Calculations on In2SeS2 (No. 109) with r2SCAN+rVV10 and r2SCAN (remark: signs depend on the cell's orientation) yield a piezoelectric stress coefficient (e15) of -0.16 C/m², a piezoelectric stress coefficient (e31) of -0.18 C/m² and a piezoelectric stress coefficient (e33) of 0.15 C/m². With r2SCAN and r2SCAN+rVV10, we obtain for Sn3SrCs4Se9 (No. 146) (remark: signs depend on the cell's orientation) a Pockels coefficient (r33) of 7.38 pm/V, a Pockels coefficient (r22) of -3.85 pm/V, a Pockels coefficient (r51) of -2.79 pm/V, a Pockels coefficient (r13) of -1.93 pm/V, a Pockels coefficient (r11) of 0.65 pm/V and a Pockels coefficient (r41) of -0.57 pm/V.